{"formula": "surface-hydroxylated m-HfO2(-111) (2.3 OH_t and 2.3 OH_br per nm²)", "case": "N atom (bonded to C and N, and to Hf of the surface) of intact adsorbed 1,2,4-triazole, adsorbate coverage of 0.76 per nm²", "xc": "HSE06 ΔSCF on r2SCAN+rVV10 geometries", "remark": "not checked against measurements", "core-level N 1s binding-energy shift (relative to N bonded to C and N in gaseous triazole) [eV]": -0.35}
{"formula": "single Ge atom inserted into an organosilicate glass network (SiCOH) with a 2:3 ratio of methyl groups to Si atoms", "case": "in charge state +2, EF = (E_VBM + E_CBM)/2, averaged over the most favourable site per cell", "xc": "HSE06 on r2SCAN geometries", "remark": "not checked against measurements; the glass is a bond-switching model", "solution energy relative to a free Ge atom [eV]": 0.54}